Simulation summary

Q: What does HSE06 ΔSCF on r2SCAN+rVV10 geometries give for a surface O atom (bonded to 2 Hf, and to Zn of the adsorbate; 0.6 Å below the adsorbate-free surface's top heavy atom) beside the adsorbed product of the step O-H* + O-ZnEt* → (O)2Zn* + C2H6 (earlier: ZnEt2 binds at O-H and loses Et as C2H6) on hydroxylated m-HfO2(-111) with terminal and bridging OH coverages of 2.3 and 2.3 nm⁻² (coverage 0.76 per nm²) (remark: its lab check passed, but had no case like this; the product may have lower forms)?
A: The core-level O 1s binding energy (from the vacuum level of the adsorbate-free surface, calibrated to one measured line) is 535.66 eV and the core-level O 1s binding-energy shift (relative to the substrate's own line) is 0.46 eV.